{"compound": "hexagonal ZnTe", "space_group": "#186", "system": "neutral point defect V(Zn) (site 2 of 2), cell size N_atoms = 32", "method": "DFT (PBEsol)", "remark": "doubtful", "total spin moment m_s of the cell [Bohr magnetons]": 0.115, "maximum site-projected spin moment [Bohr magnetons]": 0.012}
{"compound": "monoclinic Ga₇FeSe₈", "space_group": "#8", "system": "long dopant–dopant distance", "method": "PBE+D3(BJ)", "remark": "doubtful: the moment doesn't fit the electron count, so bands are partly filled on this k-mesh", "total spin moment m_s of the cell [Bohr magnetons]": 7.556, "maximum site-projected spin moment [Bohr magnetons]": 3.065}
{"compound": "rhombohedral ScGa₂AlO₆", "space_group": "#146", "system": "neutral point defect V(Sc), cell size N_atoms = 40", "method": "DFT (PBEsol)", "total spin moment m_s of the cell [Bohr magnetons]": 3, "maximum site-projected spin moment [Bohr magnetons]": 0.401}
{"compound": "monoclinic ordered Ga₀.₅Al₀.₅B₂N₃", "space_group": "#8", "system": "point defect Sn(Al), 1 out of 6", "method": "r²SCAN+rVV10", "total spin moment m_s of the cell [Bohr magnetons]": 1, "maximum site-projected spin moment [Bohr magnetons]": 0.194}
{"compound": "marcasite FeS₂", "system": "point defect Cl(S), 1 out of 16", "method": "r2SCAN meta-GGA", "total spin moment m_s of the cell [Bohr magnetons]": 1, "maximum site-projected spin moment [Bohr magnetons]": 0.295}
{"compound": "trigonal InAs", "space_group": "#156", "system": "point defect O(As), 1 out of 18", "method": "PBE+D3(BJ)", "remark": "doubtful", "total spin moment m_s of the cell [Bohr magnetons]": 0.420, "maximum site-projected spin moment [Bohr magnetons]": 0.048}
{"compound": "monoclinic Na₂LiN₃O₆", "space_group": "#8", "system": "neutral point defect V(N) (2-fold site), cell size N_atoms = 24", "method": "RPBE", "total spin moment m_s of the cell [Bohr magnetons]": 1, "maximum site-projected spin moment [Bohr magnetons]": 0.509}
{"compound": "monoclinic ordered Hf₀.₂₅Ti₀.₇₅O₂", "space_group": "#8", "system": "point defect Nb(Ti) (site 1 of 3), x_Nb = 16.7%", "method": "LAK", "remark": "doubtful: the moment doesn't fit the electron count, so bands are partly filled on this k-mesh", "total spin moment m_s of the cell [Bohr magnetons]": 0.600, "maximum site-projected spin moment [Bohr magnetons]": 0.153}
{"compound": "trigonal ScInAlN₃", "space_group": "#156", "system": "neutral point defect V(Al), cell size N_atoms = 24", "method": "r2SCAN meta-GGA", "remark": "doubtful: the moment doesn't fit the electron count, so bands are partly filled on this k-mesh", "total spin moment m_s of the cell [Bohr magnetons]": 2.366, "maximum site-projected spin moment [Bohr magnetons]": 0.208}
{"compound": "cubic Cs₂AgInCl₆", "system": "point defect Se(Cl), x_Se = 16.7%", "method": "DFT (PBEsol)", "total spin moment m_s of the cell [Bohr magnetons]": 1, "maximum site-projected spin moment [Bohr magnetons]": 0.461}
{"compound": "cubic TiPtSi", "space_group": "#216", "system": "neutral point defect Liᵢ, cell size N_atoms = 24", "method": "r2SCAN meta-GGA", "remark": "doubtful: the moment doesn't fit the electron count, so bands are partly filled on this k-mesh", "total spin moment m_s of the cell [Bohr magnetons]": 0.778, "maximum site-projected spin moment [Bohr magnetons]": 0.123}
{"compound": "spinel MgRh2O4", "space_group": "Fd-3m", "system": "neutral Rh vacancy, 28-atom cell", "method": "DFT (PBEsol)", "remark": "doubtful: the moment doesn't fit the electron count, so bands are partly filled on this k-mesh", "total spin moment m_s of the cell [Bohr magnetons]": 0.851, "maximum site-projected spin moment [Bohr magnetons]": 0.149}
{"compound": "Na6O2BrCl", "space_group": "Fm-3m", "system": "neutral Na vacancy, 40-atom cell", "method": "DFT (PBE)", "total spin moment m_s of the cell [Bohr magnetons]": 0.995, "maximum site-projected spin moment [Bohr magnetons]": 0.377}
{"compound": "trigonal Hf₃S₅Se", "space_group": "#156", "system": "point defect Ta(Hf) (site 3 of 3), 1 out of 12", "method": "rev-vdW-DF2", "remark": "doubtful", "total spin moment m_s of the cell [Bohr magnetons]": 0.108, "maximum site-projected spin moment [Bohr magnetons]": 0.039}
{"compound": "tetragonal ordered Hf₀.₅Zr₀.₅GeO₄", "space_group": "#82", "system": "neutral point defect V(Ge) (site 1 of 2), cell size N_atoms = 24", "method": "BLYP", "total spin moment m_s of the cell [Bohr magnetons]": 3.999, "maximum site-projected spin moment [Bohr magnetons]": 0.592}
{"compound": "B20 CrSi", "system": "neutral point defect Hᵢ, cell size N_atoms = 32", "method": "DFT (PBEsol)", "remark": "doubtful", "total spin moment m_s of the cell [Bohr magnetons]": 2.034}
{"compound": "GeSi2N4", "space_group": "Cc", "system": "neutral N vacancy (site 2 of 4), 28-atom cell", "method": "DFT (PBE)", "total spin moment m_s of the cell [Bohr magnetons]": 1, "maximum site-projected spin moment [Bohr magnetons]": 0.086}
{"compound": "MgGeN2", "space_group": "P3m1", "system": "neutral Mg vacancy, under -2.25% of biaxial strain in the (0001) plane (on the ordered crystal's own axes), 36-atom cell", "method": "DFT (PBEsol)", "total spin moment m_s of the cell [Bohr magnetons]": 2, "maximum site-projected spin moment [Bohr magnetons]": 0.388}
{"compound": "CaCN2", "space_group": "C2/m", "system": "neutral C vacancy, under -0.5% of biaxial strain in the (0001) plane, 32-atom cell", "method": "WC", "remark": "doubtful", "total spin moment m_s of the cell [Bohr magnetons]": 2}
{"compound": "orthorhombic ordered W₀.₇₅Mo₀.₂₅Se₂", "space_group": "#25", "system": "neutral point defect V(W) (site 1 of 3), cell size N_atoms = 24", "method": "PBE+D3(BJ)", "remark": "doubtful: the moment doesn't fit the electron count, so bands are partly filled on this k-mesh", "total spin moment m_s of the cell [Bohr magnetons]": 0.750, "maximum site-projected spin moment [Bohr magnetons]": 0.106}
{"compound": "trigonal ordered W₀.₅Mo₀.₅SeTe", "space_group": "#156", "system": "neutral point defect Mo(Te) (next to 3 Mo), cell size N_atoms = 24", "method": "HSE06 hybrid DFT", "total spin moment m_s of the cell [Bohr magnetons]": 2, "maximum site-projected spin moment [Bohr magnetons]": 1.879}
{"compound": "InSi2TaO8", "space_group": "I-4m2", "system": "Cd substituting for In, 1 in 4", "method": "DFT (PBEsol)", "remark": "doubtful", "total spin moment m_s of the cell [Bohr magnetons]": 0.000, "maximum site-projected spin moment [Bohr magnetons]": 0.000}
{"compound": "Y2Sc3N5", "space_group": "C2/m", "system": "neutral N vacancy (next to 3 Sc and 3 Y), 30-atom cell", "method": "DFT (PBE)", "remark": "doubtful", "total spin moment m_s of the cell [Bohr magnetons]": 0.263, "maximum site-projected spin moment [Bohr magnetons]": 0.030}
{"compound": "orthorhombic Li₂CrO₄", "space_group": "#63", "system": "neutral point defect V(O) (2-fold site), cell size N_atoms = 28", "method": "PBEsol+U", "total spin moment m_s of the cell [Bohr magnetons]": 2, "maximum site-projected spin moment [Bohr magnetons]": 1.625}
{"compound": "beta-Ge₃N₄", "system": "neutral point defect V(Ge), cell size N_atoms = 28", "method": "DFT (PBEsol)", "total spin moment m_s of the cell [Bohr magnetons]": 4}
{"compound": "willemite-II Si₃N₄", "space_group": "#220", "system": "neutral point defect V(N), cell size N_atoms = 28", "method": "DFT (PBEsol)", "total spin moment m_s of the cell [Bohr magnetons]": 1, "maximum site-projected spin moment [Bohr magnetons]": 0.093}
{"compound": "trigonal ordered GaSb₀.₂₅As₀.₇₅", "space_group": "#156", "system": "neutral point defect V(Sb), cell size N_atoms = 32", "method": "r²SCANh", "remark": "doubtful: the moment doesn't fit the electron count, so bands are partly filled on this k-mesh", "total spin moment m_s of the cell [Bohr magnetons]": 0.505, "maximum site-projected spin moment [Bohr magnetons]": 0.056}
{"compound": "Al3AsSb2", "space_group": "Cm", "system": "neutral Al vacancy (next to 1 As and 3 Sb), 30-atom cell", "method": "r2SCAN meta-GGA", "remark": "doubtful: the moment doesn't fit the electron count, so bands are partly filled on this k-mesh", "total spin moment m_s of the cell [Bohr magnetons]": 1.25, "maximum site-projected spin moment [Bohr magnetons]": 0.180}
{"compound": "tetragonal In₆AsSb₅", "space_group": "#115", "system": "point defect Cd(In) (site 3 of 3), 1 out of 12", "method": "MS2", "remark": "doubtful", "total spin moment m_s of the cell [Bohr magnetons]": 0.133, "maximum site-projected spin moment [Bohr magnetons]": 0.014}
{"compound": "trigonal Ga₂AlAs₃", "space_group": "#156", "system": "neutral point defect Ga(As) (next to 1 Al and 3 Ga), cell size N_atoms = 54", "method": "HSE06 hybrid DFT", "remark": "doubtful", "total spin moment m_s of the cell [Bohr magnetons]": 2}
{"compound": "B3 ZnO", "system": "point defect N(O), x_N = 3.7%", "method": "PBEsol+D3", "total spin moment m_s of the cell [Bohr magnetons]": 0.995, "maximum site-projected spin moment [Bohr magnetons]": 0.139}
{"compound": "orthorhombic SiC", "space_group": "#44", "system": "neutral point defect Cᵢ, biaxially strained by -3% in the (110) plane, cell of 32 atoms", "method": "WC", "remark": "doubtful: the moment doesn't fit the electron count, so bands are partly filled on this k-mesh", "total spin moment m_s of the cell [Bohr magnetons]": 1.47, "maximum site-projected spin moment [Bohr magnetons]": 0.358}